First-principles data

C18H10S4 [P-1] was studied in LDA, where its calculated Eg equals 0.96 eV.
Within GGA-PBEsol, Ga5Al2P3Sb4 [R3m] (+3% (0001) biaxial strain) is found to have a calculated Eg of 0.00 eV.
Within r2SCAN+rVV10, NbWMoSe6 [P3m1] (using the NbWMoS6 cell parameters) is found to have a calculated Eg of 0.00 eV.
A15 Ta3Au [Pm-3n] was studied in HSE, where its calculated Eg equals 0.00 eV. When Ta3Au (Pm-3n) is measured, the band gap is 0 eV (A15, a metal, no gap).
Within HSE, Ag5Al6 [Immm] (using the Ir5Al6 cell parameters) is found to have a calculated Eg of 0.00 eV.
C6H8Al2O4 [P-1] (uniaxial [001] strain of -1%) was studied in B1WC, where its calculated Eg equals 3.89 eV.
RuFeP4 [P2/m] (+2% biaxial strain in the (001) plane) was studied in GGA-PBEsol, where its calculated Eg equals 0.17 eV.
Within HSE06+D3, carbon dioxide phase III (uniaxial [100] strain of -2.4%) is found to have a calculated Eg of 8.33 eV.